Computed values

| compound | symmetry | functional | result |
|---|---|---|---|
| Fr₂LiTlBr₆ | Fm3̄m | r2SCAN+rVV10 | per-atom electron population of the occupied Tl(6s) states 1.1; occupied Tl 6s band center relative to the valence band maximum -5.69 eV; per-atom electron population of the occupied Tl(6p) states 1.4; per-atom electron population of the occupied Br(4p) states 5.5; occupied Br 4p band center relative to the valence band maximum -1.08 eV |
| CsKSn₂O₃ | R3̄m | r2SCAN+rVV10 | per-atom electron population of the occupied Sn(5p) states 1.4; occupied Sn 5p band center relative to the valence band maximum -3.43 eV; per-atom electron population of the occupied O(2p) states 5.1; occupied O 2p band center relative to the valence band maximum -3.42 eV |
| AgIrF₆ | C2/m | r2SCAN | per-atom electron population of the occupied Ag(4d) states 9.8; occupied Ag 4d band center relative to the valence band maximum -1.17 eV; per-atom electron population of the occupied Ir(5d) states 6.1; occupied Ir 5d band center relative to the valence band maximum -4.50 eV; per-atom electron population of the occupied F(2p) states 5.5; occupied F 2p band center relative to the valence band maximum -4.48 eV |
| Y₂ScAlO₆ | P2₁/c | r2SCAN | per-atom electron population of the occupied Y(4d) states 1.2; occupied Y 4d band center relative to the valence band maximum -2.36 eV; per-atom electron population of the occupied Sc(3d) states 1.2; occupied Sc 3d band center relative to the valence band maximum -2.39 eV; per-atom electron population of the occupied Al(3p) states 0.6; occupied Al 3p band center relative to the valence band maximum -3.35 eV |
| CuIrF₆ | P1̄ | r2SCAN+U | per-atom electron population of the occupied Cu(3d) states 9.1; occupied Cu 3d band center relative to the valence band maximum -4.15 eV; per-atom electron population of the occupied Ir(5d) states 6.4; occupied Ir 5d band center relative to the valence band maximum -3.27 eV; per-atom electron population of the occupied F(2p) states 5.6; occupied F 2p band center relative to the valence band maximum -4.78 eV |
| LaZn2Sn2 | I4/mmm | r2SCAN | per-atom electron population of the occupied La(5d) states 2.3; occupied La 5d band center relative to the Fermi level -2.72 eV; per-atom electron population of the occupied La(4f) states 0.2; occupied La 4f band center relative to the Fermi level -1.31 eV; per-atom electron population of the occupied Zn(3d) states 10; occupied Zn 3d band center relative to the Fermi level -8.00 eV |
| HfTaO₃N | P2₁ | r2SCAN | per-atom electron population of the occupied Hf(5d) states 1.7; occupied Hf 5d band center relative to the valence band maximum -3.80 eV; per-atom electron population of the occupied Ta(5d) states 2.4; occupied Ta 5d band center relative to the valence band maximum -3.94 eV; per-atom electron population of the occupied O(2p) states 4.9; occupied O 2p band center relative to the valence band maximum -3.33 eV |
| Ni₄(PO₄)₃ | I4̄2d | r2SCAN+U | per-atom electron population of the occupied Ni(3d) states 8.2; occupied Ni 3d band center relative to the Fermi level -2.92 eV; per-atom electron population of the occupied P(3p) states 1.0; occupied P 3p band center relative to the Fermi level -5.90 eV; per-atom electron population of the occupied O(2p) states 5.1; occupied O 2p band center relative to the Fermi level -3.70 eV |
| GdAu₂Zn₃ | P6/mmm | r2SCAN | per-atom electron population of the occupied Gd(5d) states 2.6; occupied Gd 5d band center relative to the Fermi level -2.57 eV; per-atom electron population of the occupied Gd(4f) states 7.0; occupied Gd 4f band center relative to the Fermi level -5.76 eV; per-atom electron population of the occupied Au(5d) states 9.7; occupied Au 5d band center relative to the Fermi level -5.25 eV |
| CaPt₂ZnSi₂ | P3̄m1 | r2SCAN | per-atom electron population of the occupied Pt(5d) states 9.1; occupied Pt 5d band center relative to the Fermi level -4.33 eV; per-atom electron population of the occupied Zn(3d) states 10; occupied Zn 3d band center relative to the Fermi level -8.06 eV; per-atom electron population of the occupied Si(3p) states 3.3; occupied Si 3p band center relative to the Fermi level -4.04 eV |
| Ca₃Rh₂Zn₃ | Pnma | r2SCAN | per-atom electron population of the occupied Rh(4d) states 9.0; occupied Rh 4d band center relative to the Fermi level -2.01 eV; per-atom electron population of the occupied Zn(3d) states 10; occupied Zn 3d band center relative to the Fermi level -7.20 eV |
| cubic perovskite SrNiO₃ | - | r2SCAN+U | per-atom electron population of the occupied Ni(3d) states 8.0; occupied Ni 3d band center relative to the Fermi level -3.70 eV; per-atom electron population of the occupied O(2p) states 5.0; occupied O 2p band center relative to the Fermi level -2.29 eV |